## LaTi3 intermetallic [Cmmm, no. 65], lattice fixed to that of LaSc3
PBEsol+DMFT results
largest screened d-shell local moment in the paramagnetic phase: 0.661 μB
largest instantaneous d-shell magnetic moment: 1.824 μB
mass enhancement m*/m: 1.501

## LaNi2PC [Cmcm, no. 63]
PBEsol+DMFT results
largest screened d-shell local moment in the paramagnetic phase: 0.081 μB
largest instantaneous d-shell magnetic moment: 1.065 μB
mass enhancement m*/m: 1.218

## V3Mn6AlGa2 intermetallic [Immm, no. 71]
PBEsol+DMFT results
largest screened d-shell local moment in the paramagnetic phase: 1.655 μB
largest instantaneous d-shell magnetic moment: 2.590 μB
mass enhancement m*/m: 3.128

## IrPd2Zn intermetallic [I4/mmm, no. 139]
PBEsol+DMFT results
largest screened d-shell local moment in the paramagnetic phase: 0.040 μB
largest instantaneous d-shell magnetic moment: 0.703 μB
mass enhancement m*/m: 1.030

## BaMgCu2V2O8 [P-3, no. 147]
PBEsol+DMFT results
largest screened d-shell local moment in the paramagnetic phase: 0.000 μB
largest instantaneous d-shell magnetic moment: 1.498 μB

## Cs2RuBr6 [Fm-3m]
PBEsol+DMFT results
largest screened d-shell local moment in the paramagnetic phase: 1.771 μB
largest instantaneous d-shell magnetic moment: 2.159 μB

## NbS [P-6m2]
PBEsol+DMFT results
largest screened d-shell local moment in the paramagnetic phase: 0.124 μB
largest instantaneous d-shell magnetic moment: 1.718 μB
mass enhancement m*/m: 1.120

## lanthanum molybdenum sulfide (La6MoS12) [R-3, no. 148]
PBEsol+DMFT results
largest screened d-shell local moment in the paramagnetic phase: 0.122 μB
largest instantaneous d-shell magnetic moment: 1.735 μB